rhombohedral CsGeCl3 (space group R3m), (10-10) surface, ending in 2 Cl over CsGe, from the bulk band edges; r2SCAN+rVV10; electron affinity (EA): 3.00 eV
diamond cubic silicon (space group Fd3̄m), S_{Si}-S_{Si}; HSE06 (remark: shallow levels aren't counted); highest stable charge state q_max: 2 e; lowest stable charge state q_min: 0 e
NaMnGe2O6 (space group C2/c), (110) surface, ending in O over MnO, from the bulk band edges; HSE06; ionization energy: 7.03 eV
tetragonal Al₃AgAs₂Se₂ (space group P4̄m2), (001) surface plane, half a layer of Ag termination above Se; r2SCAN; calculated Eg,surf: 1.66 eV
monoclinic GaLa₂N₃ (space group C2/c), point defect Ga_{N}, 4e site (0, 0.99, 0.25); r2SCAN with HSE06 band edges (remark: further charges may be stable); number of unpaired electrons per defect of charge +4: 0.00; number of unpaired electrons per defect of charge +2: 0.00; number of unpaired electrons per defect of charge +1: 1; number of unpaired electrons per defect of charge 0: 0.00; number of unpaired electrons per defect of charge -1: 1; number of unpaired electrons per defect of charge -2: 0.00
orthorhombic hafnium trisulfide (space group Cmcm), (170) surface plane, S termination above S, Hf, S, S, S, S, Hf, S and Hf, from the bulk band edges; r2SCAN+rVV10; ionization energy: 5.95 eV
orthorhombic SnRh₂ (space group Pnma), (100) surface plane, Rh termination above Rh and Sn; r2SCAN; work function: 4.47 eV
tetragonal La₄Si₂O₇S₃ (space group I4₁/amd), point defect P_{Si}, growth conditions most conducive to defect formation; r2SCAN with HSE06 band edges (remark: further charges may be stable); formation energy with the Fermi level at midgap: 0.62 eV